Computed values

crystal	symmetry	case	theory	result
BaSr3Pt2I2	Pm	-	GGA-PBEsol	formation energy -1.15 eV per atom
HfZrCN	Pmn21	-	r2SCAN+D3(BJ)	density of states within about 0.2 eV of the Fermi level 0.210 states/eV per atom
In6AsP3Sb2	P1	-	HSE12s	theoretical band gap 0.52 eV
BeAuVO4	I-4	on the lattice of BeAgVO4	r2SCAN+D3(BJ)	lowest optical phonon at the zone centre (negative if imaginary) -60.78 cm⁻¹